First-principles data

[r2SCAN] NiRhB (space group F4̄3m, No. 216): reflectance at a wavelength of 450 nm = 47 %, reflectance at a wavelength of 550 nm = 55 %, reflectance at a wavelength of 633 nm = 67 %, reflectance at a wavelength of 650 nm = 67 %
[r2SCAN] CaMg7Cu5 (space group Imm2): reflectance at a wavelength of 450 nm = 64 %, reflectance at a wavelength of 550 nm = 76 %, reflectance at a wavelength of 633 nm = 83 %, reflectance at a wavelength of 650 nm = 84 %
[r2SCAN] Sc₃Ru₂Si₄ (space group C2/m, No. 12): reflectance at a wavelength of 450 nm = 47 %, reflectance at a wavelength of 550 nm = 48 %, reflectance at a wavelength of 633 nm = 48 %, reflectance at a wavelength of 650 nm = 48 %
[r2SCAN] Pd₆Ag₅Au (space group C2/m, No. 12): reflectance at a wavelength of 450 nm = 56 %, reflectance at a wavelength of 550 nm = 57 %, reflectance at a wavelength of 633 nm = 59 %, reflectance at a wavelength of 650 nm = 60 %
[r2SCAN] TaNbMoCr (space group F4̄3m, No. 216): reflectance at a wavelength of 450 nm = 55 %, reflectance at a wavelength of 550 nm = 55 %, reflectance at a wavelength of 633 nm = 54 %, reflectance at a wavelength of 650 nm = 54 %
[r2SCAN] CuAl (space group Pnma, No. 62): reflectance at a wavelength of 450 nm = 67 %, reflectance at a wavelength of 550 nm = 63 %, reflectance at a wavelength of 633 nm = 63 %, reflectance at a wavelength of 650 nm = 63 %
[r2SCAN] ZrNbAlC (space group P63mc): reflectance at a wavelength of 450 nm = 50 %, reflectance at a wavelength of 550 nm = 45 %, reflectance at a wavelength of 633 nm = 46 %, reflectance at a wavelength of 650 nm = 46 %
[r²SCAN+rVV10] Zn₃SnSb₃ (space group R3̄, No. 148): reflectance at a wavelength of 450 nm = 63 %, reflectance at a wavelength of 550 nm = 59 %, reflectance at a wavelength of 633 nm = 58 %, reflectance at a wavelength of 650 nm = 57 %
[r2SCAN] BaRhPt (space group Imma, No. 74): reflectance at a wavelength of 450 nm = 45 %, reflectance at a wavelength of 550 nm = 53 %, reflectance at a wavelength of 633 nm = 59 %, reflectance at a wavelength of 650 nm = 60 %
[r2SCAN] Au₄AlP₁₀ (space group R3m, No. 160): reflectance at a wavelength of 450 nm = 42 %, reflectance at a wavelength of 550 nm = 40 %, reflectance at a wavelength of 633 nm = 37 %, reflectance at a wavelength of 650 nm = 38 %
[r2SCAN] La₂Rh₄AuAs₃ (space group P4̄m2, No. 115): reflectance at a wavelength of 450 nm = 48 %, reflectance at a wavelength of 550 nm = 46 %, reflectance at a wavelength of 633 nm = 49 %, reflectance at a wavelength of 650 nm = 49 %
[r²SCAN+rVV10] SrCaAu₂Bi₂ (space group P3̄m1, No. 164): reflectance at a wavelength of 450 nm = 56 %, reflectance at a wavelength of 550 nm = 59 %, reflectance at a wavelength of 633 nm = 54 %, reflectance at a wavelength of 650 nm = 53 %
[r2SCAN] InTa₃S₆ (space group P6₃/mcm, No. 193): reflectance at a wavelength of 450 nm = 31 %, reflectance at a wavelength of 550 nm = 28 %, reflectance at a wavelength of 633 nm = 24 %, reflectance at a wavelength of 650 nm = 24 %
[r2SCAN] Cu₂Zn₈Al (space group C2/m, No. 12): reflectance at a wavelength of 450 nm = 78 %, reflectance at a wavelength of 550 nm = 84 %, reflectance at a wavelength of 633 nm = 86 %, reflectance at a wavelength of 650 nm = 86 %
[r2SCAN] Ca2MgIn6 (space group P6/mmm): reflectance at a wavelength of 450 nm = 71 %, reflectance at a wavelength of 550 nm = 72 %, reflectance at a wavelength of 633 nm = 74 %, reflectance at a wavelength of 650 nm = 74 %
[r²SCAN+rVV10] ScTeSe (space group Cmcm): reflectance at a wavelength of 450 nm = 34 %, reflectance at a wavelength of 550 nm = 37 %, reflectance at a wavelength of 633 nm = 35 %, reflectance at a wavelength of 650 nm = 34 %
[r2SCAN] TaNbPt14 (space group P4/mmm): reflectance at a wavelength of 450 nm = 62 %, reflectance at a wavelength of 550 nm = 67 %, reflectance at a wavelength of 633 nm = 69 %, reflectance at a wavelength of 650 nm = 69 %
[r2SCAN] TiNbWIr (space group F-43m): reflectance at a wavelength of 450 nm = 61 %, reflectance at a wavelength of 550 nm = 63 %, reflectance at a wavelength of 633 nm = 70 %, reflectance at a wavelength of 650 nm = 71 %
[r2SCAN] BaAg3Si2 (space group C2/m): reflectance at a wavelength of 450 nm = 39 %, reflectance at a wavelength of 550 nm = 45 %, reflectance at a wavelength of 633 nm = 51 %, reflectance at a wavelength of 650 nm = 53 %
[r2SCAN] Ba₂SrMg (space group P4mm, No. 99): reflectance at a wavelength of 450 nm = 49 %, reflectance at a wavelength of 550 nm = 53 %, reflectance at a wavelength of 633 nm = 59 %, reflectance at a wavelength of 650 nm = 60 %
[r2SCAN] BaPd₄Bi₂ (space group I4/mcm, No. 140): reflectance at a wavelength of 450 nm = 44 %, reflectance at a wavelength of 550 nm = 41 %, reflectance at a wavelength of 633 nm = 45 %, reflectance at a wavelength of 650 nm = 47 %
[r2SCAN] BaMg₂PdAl (space group P4/mmm, No. 123): reflectance at a wavelength of 450 nm = 55 %, reflectance at a wavelength of 550 nm = 50 %, reflectance at a wavelength of 633 nm = 46 %, reflectance at a wavelength of 650 nm = 45 %
[r2SCAN] Sc₂PdCuGa₄ (space group Amm2, No. 38): reflectance at a wavelength of 450 nm = 51 %, reflectance at a wavelength of 550 nm = 54 %, reflectance at a wavelength of 633 nm = 56 %, reflectance at a wavelength of 650 nm = 56 %
[r2SCAN] Sc3Ni7Si4 (space group C2/m): reflectance at a wavelength of 450 nm = 50 %, reflectance at a wavelength of 550 nm = 53 %, reflectance at a wavelength of 633 nm = 56 %, reflectance at a wavelength of 650 nm = 56 %